Q: What does r2SCAN+rVV10 give for the band of the symmetric C-H stretch of CH3 bonded to Ge (one mode per cell) at the reacting site before the step CH3* + H* → CH4(g) (at two bonded surface atoms (Ge-CH3 and Ge-H)) on Si(110) covered with hydrogen except at the reacting site (A_cell = 1.3 nm²)?
A: The mean bond distance of the stretching bonds is 1.090 angstrom and the bond-parallel Cartesian force constant k∥ between the two bonded atoms is 31.1 eV/Å².

Q: What does rev-vdW-DF2 give for the band of the symmetric C-H stretch of CH2 bonded to two C (one mode per cell) at the reacting site before the step O-Ru(EtCp)* + N2H4 → O-Ru(NHNH2)* + EtCpH (earlier: Ru(EtCp)(dmpd) binds at O-H and loses dmpd as Hdmpd; dmpd = 2,4-dimethylpentadienyl) on (101) surface of α-cristobalite SiO2 with 4.9 Q³ silanols/nm² (A_cell = 1.6 nm²)?
A: The mean bond distance of the stretching bonds is 1.108 angstrom.

Q: What does rev-vdW-DF2 give for the band of the C-H stretch of CH3 bonded to three Mo (one mode per cell) at the reacting site after the step OMe* → O* + CH3* (earlier: OMe is adsorbed alone) on bare Mo(110) (1.1 nm² cell) (remark: the product may have lower forms)?
A: The mean bond distance of the stretching bonds is 1.106 angstrom.

Q: What does rev-vdW-DF2 give for the band of the N-C stretch of CH2 bonded to C and N (mixed with the N-C stretch of CH3 bonded to N; the higher in wavenumber of 2 such; one mode per cell) at the reacting site after the step Ge-H* + Hf(NEtMe)4 → Ge-NEtMe* + HfH(NEtMe)3 on H-saturated Ge(100)-2×1 (two H per dimer, one on each Ge) (A_cell = 1.3 nm²) (remark: the product may have lower forms)?
A: The mean bond distance of the stretching bonds is 1.464 angstrom.

Task: estimate the rev-vdW-DF2 result for the band of the antisymmetric Si-N stretch of N bonded to Hf and two Si (one mode per cell) at the reacting site after the step N-H* + HfBr4 → N-HfBr3* + HBr on β-Si3N4(0001) with 6.0 NH2/nm² and 6.0 NH/nm² (A_cell = 1.5 nm²) (remark: the product may have lower forms).
Answer: mean bond distance of the stretching bonds 1.713 angstrom

Task: estimate the r2SCAN+rVV10 result for the band of the Ga-O stretch of OH bonded to Ga (the higher in wavenumber of 2 such; one mode per cell) at the reacting site before the step O-H* + O-ZnEt* → (O)2Zn* + C2H6 (earlier: ZnEt2 binds at O-H and loses Et as C2H6) on amorphous InGaZnO4 with 6.9 OH/nm² (A_cell = 1.2 nm²) (remark: one small patch, and a learned potential made the glass).
Answer: mean bond distance of the stretching bonds 1.788 angstrom and bond-parallel Cartesian force constant k∥ between the two bonded atoms 20.0 eV/Å²

Q: What does r2SCAN+rVV10 give for the band of the C-C stretch of CH3 bonded to C (2 modes per cell) at the reacting site after the step ZnEt2 → ZnEt* + Et* on adsorbate-free Ru(0001) (A_cell = 1.0 nm²) (remark: the product may have lower forms)?
A: The mean bond distance of the stretching bonds is 1.531 angstrom and the bond-parallel Cartesian force constant k∥ between the two bonded atoms is 16.8 eV/Å².

Q: What does r2SCAN+rVV10 give for the band of the Hf-O stretch of OH bonded to two Hf (mixed with the bend of OH bonded to two Hf; antisymmetric Hf-O stretch of O bonded to four Hf; the higher in wavenumber of 2 such; one mode per cell) at the reacting site after the step O-HfCl3* + H2O → O-HfCl2(OH)* + HCl (earlier: HfCl4 binds at O-H and loses Cl as HCl) on (-111) facet of monoclinic HfO2 hydroxylated to 2.3 terminal and 2.3 bridging OH sites per nm² (A_cell = 1.3 nm²) (remark: the product may have lower forms)?
A: The mean bond distance of the stretching bonds is 2.060 angstrom, the bond-parallel Cartesian force constant k∥ between the two bonded atoms is 10.9 eV/Å² and the share of the assigned vibration in the band is 44 %.

Q: What does rev-vdW-DF2 give for the band of the Ti-O stretch of O bonded to two Al and Ti (mixed with the Al-O stretch of O bonded to two Al and Ti; one mode per cell) at the reacting site after the step O-SiMe3* + TiCl4 → O-TiCl3* + SiMe3Cl (earlier: SiMe3(NMe2) binds at O-H and loses NMe2 as HNMe2) on hydroxylated α-Al2O3(0001) surface with 15.3 bridging OH groups per nm² (A_cell = 1.4 nm²) (remark: the product may have lower forms)?
A: The mean bond distance of the stretching bonds is 1.830 angstrom.

Task: estimate the DFT (PBEsol) result for the band of the Ga-N stretch of N bonded to three Ga and Hf (one mode per cell) at the reacting site after the step Hf(NMe2)4 → Hf(NMe2)3* + NMe2* on bare GaN(10-10) (A_cell = 1.0 nm²) (remark: the product may have lower forms).
Answer: mean bond distance of the stretching bonds 1.988 angstrom

Q: What does rev-vdW-DF2 give for the band of the symmetric B-F stretch of F bonded to B (one mode per cell) at the reacting site before the step F* + BF2* → BF3 (earlier: BF3 dissociates at its bond to F) on adsorbate-free Ir(111) (A_cell = 1.0 nm²)?
A: The mean bond distance of the stretching bonds is 1.334 angstrom.